When Al incorporated on the As sublattice in Mn$_2$SrAs$_2$ in P-3m1 (sublattice concentration 1/12) is calculated with MACE-MPA-0 (machine-learned potential) (remark: not the ground state), the substitution energy is 2.16 eV.
We ran DFT (PBEsol) on Cd incorporated on the Al sublattice in AlRh$_3$ in P6$_3$/mmc (sublattice concentration 1/6) and found that its substitution energy is 2.21 eV.
When Sb incorporated on the Ge sublattice (4-fold site) in GeSi$_2$N$_4$ in R3m (sublattice concentration 1/4) is calculated with LAK (remark: doubtful: it includes the strain energy of another functional's geometry), the substitution energy is 4.49 eV.
When Al substituting for Sn (site 5 of 6) in Sn6Ge3Si5 in P1 (1 in 12) is calculated with DFT (PBEsol) (remark: doubtful: it includes the strain energy of another functional's geometry), the substitution energy is 0.16 eV.
When Se incorporated on the S sublattice (site 1 of 4) in ordered Ta$_{0.75}$Nb$_{0.25}$S$_2$ in Pmm2 (sublattice concentration 1/16) is calculated with PET-OMAD-S (machine-learned potential) (remark: doubtful: it includes the strain energy of another functional's geometry), the substitution energy is 0.41 eV.
When Nb incorporated on the vanadium sublattice in VTaTi$_2$Si$_4$ in Pmm2 (sublattice concentration 1/4) is calculated with r2SCAN meta-GGA, the substitution energy is -0.20 eV.
We ran SevenNet-0 (machine-learned potential) on Cd substituting for Al in In2AlAsSb2 in P3m1 (1 in 4) and found that its substitution energy is 0.02 eV.
We ran DFT (PBE) on P incorporated on the Sb sublattice in HgSb$_2$O$_6$ in P-31m (sublattice concentration 1/6) (remark: doubtful) and found that its substitution energy is -1.23 eV.
We ran DFT (PBEsol) on Au substituting for Cd in SrCd2PAs in P4mm (1 in 12) and found that its substitution energy is 0.52 eV.
We ran PET-OMat-S (machine-learned potential) on Sb incorporated on the Mo sublattice (site 2 of 2) in delta3-molybdenum mononitride (sublattice concentration 1/16) and found that its substitution energy is 5.26 eV.
When Sb incorporated on the Te sublattice (site 4 of 4) in Sc$_4$GeTe$_7$ in P-3m1 (sublattice concentration 1/21) is calculated with rev-vdW-DF2, the substitution energy is 1.07 eV.
We ran r2SCAN meta-GGA on Sb substituting for Si in B20 RhSi in P213 (1 in 16) (remark: doubtful: it includes the strain energy of another functional's geometry) and found that its substitution energy is 1.90 eV.
We ran SevenNet-l3i5 (machine-learned potential) on Co substituting for Ni (14-fold site) in Mg3Ni20B6 in Fm-3m (1 in 20) and found that its substitution energy is 0.25 eV.
We ran DFT (PBEsol) on a substitutional Hf atom in body-centered cubic gold (sublattice concentration 1/32) and found that its substitution energy is -1.83 eV.
We ran rVV10 on Ga incorporated on the In sublattice in indium fluoride in R-3c (sublattice concentration 1/8) (remark: doubtful: it includes the strain energy of another functional's geometry) and found that its substitution energy is -0.29 eV.
When Al incorporated on the Ni sublattice in NiFeB$_2$ in Amm2 (sublattice concentration 1/6) is calculated with MACE-MPA-0 (machine-learned potential), the substitution energy is 0.38 eV.
We ran DFT (PBEsol) on B incorporated on the C sublattice in FeCSe$_3$ in R-3c (sublattice concentration 1/6) and found that its substitution energy is -1.82 eV.
We ran DFT (PBE) on Cl incorporated on the S sublattice (site 1 of 2) in In$_2$Cu$_2$S$_3$Se in C2 (sublattice concentration 1/12) (remark: doubtful: it includes the strain energy of another functional's geometry) and found that its substitution energy is 0.60 eV.
When Cl substituting for Se in Se in P3121 (under -0.8% of biaxial strain in the (0001) plane, 1 in 27) is calculated with r2SCAN meta-GGA (remark: doubtful: it includes the strain energy of another functional's geometry), the substitution energy is 0.32 eV.
We ran r2SCAN meta-GGA on As substituting for Si in TiGeSi in F222 (1 in 12) and found that its substitution energy is -0.17 eV.
We ran PBE+D3 on Se substituting for Sb (4-fold site) in B2AlAsSb2 in P3m1 (1 in 8) (remark: doubtful: it includes the strain energy of another functional's geometry) and found that its substitution energy is 0.94 eV.
We ran WC on P incorporated on the O sublattice (site 3 of 8) in VTiHf$_2$O$_8$ in Pm (sublattice concentration 1/16) (remark: doubtful: it includes the strain energy of another functional's geometry) and found that its substitution energy is 5.00 eV.
We ran DFT (PBE) on P incorporated on the As sublattice in ZnSiAsBi in R3m (sublattice concentration 1/7) and found that its substitution energy is -0.22 eV.
We ran DFT-LDA on Sn substituting for In in InGa3Te4 in P3m1 (1 in 4) (remark: doubtful: it includes the strain energy of another functional's geometry) and found that its substitution energy is 0.84 eV.